Computed values

BaZnO2 (Pna21), (110) surface, 9.6 Å film
functional: GGA-PBEsol
CBM depth below vacuum: 1.27 eV